First-principles data

## Lu2MgSe4 (space group Fd-3m, #227), (100)-oriented surface
r2SCAN+rVV10 results
remark: may be polar
specific surface energy: 0.88 J/m^2

## ordered W0.125Mo0.875 (space group Im-3m, #229), (111)-oriented surface
r2SCAN meta-GGA results
specific surface energy: 3.28 J/m^2

## Ti4Cd2N (space group Fd-3m, #227), (211)-oriented surface
r2SCAN meta-GGA results
specific surface energy: 1.31 J/m^2

## Fe6CoSi (space group P4/mmm, #123), (112)-oriented surface
r2SCAN meta-GGA results
specific surface energy: 2.37 J/m^2

## Hg3Cd8OsTe12 (space group P1), (101) surface
r2SCAN+rVV10 results
remark: may be polar
specific surface energy: 0.38 J/m^2

## FeCo4Al3 (space group Im-3m, #229), (110)-oriented surface
r2SCAN meta-GGA results
specific surface energy: 2.37 J/m^2

## Na4ThMo4O16 (space group I41/a, #88), (112)-oriented surface
r2SCAN meta-GGA results
specific surface energy: 0.50 J/m^2

## Ta2Mn (space group I4/mmm, #139), (110)-oriented surface, spin-paired calculation
r2SCAN meta-GGA results
specific surface energy: 3.05 J/m^2

## W5Ge3 (space group I4/mcm, #140), (100)-oriented surface
r2SCAN meta-GGA results
specific surface energy: 1.49 J/m^2

## BaV2O6 (space group C222, #21), (001)-oriented surface
r2SCAN+rVV10 results
remark: may be polar
specific surface energy: 1.82 J/m^2

## orthorhombic BaSi2 (space group Pnma), (010) surface
r2SCAN meta-GGA results
specific surface energy: 0.54 J/m^2

## LiGeSbTe3 (space group Cm, #8), (310)-oriented surface
r2SCAN+rVV10 results
specific surface energy: 0.32 J/m^2

## Ta4Pd3Te16 (space group C2/m, #12), (201)-oriented surface
r2SCAN+rVV10 results
specific surface energy: 0.20 J/m^2

## thenardite-type Cd2SiO4, (110)-oriented surface
r2SCAN meta-GGA results
specific surface energy: 0.88 J/m^2

## Ag8Ta3Nb4AsO24 (space group I4/mmm, #139), (114)-oriented surface
r2SCAN meta-GGA results
remark: perhaps lowered by a distortion
specific surface energy: 0.85 J/m^2

## Hf3Ge (space group P42/n, #86), (111)-oriented surface
r2SCAN+rVV10 results
specific surface energy: 2.26 J/m^2

## AlB15As8P8 (space group C2, #5), (011)-oriented surface
r2SCAN meta-GGA results
specific surface energy: 1.57 J/m^2

## Mg4ZrN4 (space group P-1, #2), (110)-oriented surface
r2SCAN meta-GGA results
remark: may be polar
specific surface energy: 1.50 J/m^2

## In31MoTe16S32 (space group Cm, #8), (001)-oriented surface
r2SCAN+rVV10 results
remark: may be polar
specific surface energy: 0.49 J/m^2

## V3Si2O8 (space group Cmce, #64), (111)-oriented surface
r2SCAN+rVV10 results
specific surface energy: 1.88 J/m^2

## ZrSb2 (space group Pnma), (101) surface
r2SCAN meta-GGA results
specific surface energy: 0.83 J/m^2

## HfTi2N (space group P63/mmc, #194), (20-21)-oriented surface
r2SCAN meta-GGA results
specific surface energy: 2.10 J/m^2

## ZnTi4N3 (space group P63/mmc), (10-11) surface
r2SCAN meta-GGA results
specific surface energy: 1.99 J/m^2

## CaCu5-type YFe5 (space group P6/mmm, #191), (21-32)-oriented surface
r2SCAN meta-GGA results
specific surface energy: 2.04 J/m^2